Simulation summary

With DFT-r2SCAN, we obtain for tetragonal In3ZnSr (I4mm) a density of states within about 0.2 eV of the Fermi energy of 0.239 states/eV per atom.
Calculations on monoclinic Pt3Si (+1.5% (001) biaxial strain) with DFT-HSE06 yield a computed Eg of 0.0 eV.
With PBEsol+D3(BJ), we obtain for tetragonal InCu4Mg3 (I4/mmm) a computed Eg of 0.0 eV.
With HSEsol, we obtain for tetragonal AuAgIr4Y6 (I4/mmm) (keeping the Y6Cu4AgAu lattice) a computed Eg of 0.0 eV.
Calculations on orthorhombic RhOsLa2Si4 (Amm2) with PET-OMAD-S (machine-learned potential) yield an average volume per atom of 18 Å³ per atom.
With HLE17, we obtain for rhombohedral Ag2ScNaCl6 (R3) (P = 6 GPa) (remark: doubtful) a directionally averaged hole effective mass (harmonic mean) of 2.881 m₀.
With DFT-PBEsol, we obtain for chalcopyrite BeGeN2 a second-order elastic constant C13 of 140.0 GPa, a second-order elastic constant C33 of 343.7 GPa, a second-order elastic constant C44 of 196.6 GPa, a Voigt-Reuss-Hill Poisson ratio ν_VRH of 0.210, a polycrystalline longitudinal sound velocity of 8.951 km s⁻¹ and a S-wave velocity of the polycrystalline material of 5.422 km s⁻¹.
Calculations on tetragonal Ir6AgNi (P4/mmm) (keeping the PtAgIr6 lattice) with optB88-vdW yield a magnetic moment per atom of 0.3 Bohr magnetons per atom.
With DFT-r2SCAN, we obtain for tetragonal TaZr4Ge3 (I4/mcm) a formation energy of -0.8 eV per atom.
With v2-sregTM, we obtain for 1T-TiS2 (sheared by +1.5% between the [1-100] and [11-20] axes) a density of states within about 0.2 eV of the Fermi energy of 0.091 states/eV per atom.
With DFT-HSE06, we obtain for ScTlTe2O8 (P-3m1) a ρ_calc of 4.615 g/cm3, an average nearest-neighbour interatomic distance of 1.930 Å, a cell parameter a of 5.797 Å, a unit-cell parameter c of 7.820 Å and a mean Te-site bond distance (CN = 4) of 1.799 Å.
Calculations on orthorhombic WRuO5 (Amm2) (+0.75% (100) biaxial strain) with DFT-r2SCAN yield a longest Ru bond length in the first coordination shell of 2.116 Å and a lattice strain perpendicular to the (100) planes of -0.084 %.
With DFT-HSE06, we obtain for ZnZrPd2 (P63/mmc) a lowest zone-center optical phonon frequency (negative if imaginary) of 67.91 cm-1.
With DFT (LDA), we obtain for tetragonal Ga2Cu2Sr (P4/nmm) a density of states within about 0.2 eV of the Fermi energy of 0.464 states/eV per atom.
With SevenNet-l3i5 (machine-learned potential), we obtain for hexagonal AlCoTi (P-62m) (remark: without LO-TO splitting) a top zone-centre optical mode of 379 cm-1.
Calculations on rhombohedral BiFeO3 (R3c) (+2.25% shear strain between [1-100] and [0001]) with DFT-r2SCAN yield an electron effective mass of 4.27 m₀.
Calculations on monoclinic VMgSe2 (C2/m) with DFT-r2SCAN yield a directionally averaged hole effective mass (harmonic mean) of 1.335 m₀, a Voigt–Reuss–Hill shear modulus of 47.25 GPa, a modulus of elasticity (Hill average) of 116.9 GPa, a Γ-point frequency of the computational cell's topmost phonon branch of 268.0 cm-1, a maximum site-projected spin moment of 2.599 μ_B and a Voigt-Reuss-Hill Poisson ratio ν_VRH of 0.237.
With DFT-r2SCAN, we obtain for orthorhombic RhSrBaH5 (Imm2) (-1.2% [100] uniaxial strain) an average volume per atom of 15 Å³ per atom.
With PET-OMAD-S+D3(BJ) (machine-learned potential), we obtain for orthorhombic C12H14Ru (P212121) (P = 3 GPa) (remark: without LO-TO splitting) a top zone-centre optical mode of 3147 cm-1.
Calculations on RhNi2Cu2Al5 (P4mm) (-1% biaxial strain in the (001) plane) with r²SCAN+SOC yield a computed Eg of 0.0 eV.
Calculations on PNO2F6 (C2/m) (+1% biaxial strain in the (001) plane) with HSE06+D3 yield a computed minimum direct energy gap of 5.719 eV, an energy relative to the unstrained structure of -0.309 meV atom⁻¹ and a direction-averaged in-plane stress σip (positive for tension) of 0.306 GPa.
With PET-OMat-S (machine-learned potential), we obtain for monoclinic Cu3Pt2Ir2 (C2/m) a lowest zone-center optical phonon frequency (negative if imaginary) of 92.41 cm-1.
Calculations on NiMoF6 (R-3) (+2.4% uniaxial strain along [0001]) with DFT-PBEsol yield a maximum site-projected spin moment of 1.515 μ_B, an energy relative to the unstrained structure of 1.351 meV atom⁻¹ and a uniaxial stress (+ tensile, − compressive) of 1.477 GPa.
With PET-OMat-S (machine-learned potential), we obtain for CaAu5 (P6/mmm) a second-order elastic constant C44 of 13.07 GPa, a Voigt-Reuss-Hill Poisson ratio ν_VRH of 0.402, a polycrystalline longitudinal sound velocity of 2.978 km s⁻¹, a S-wave velocity of the polycrystalline material of 1.204 km s⁻¹ and a Debye temperature derived from elastic moduli of 146.6 K.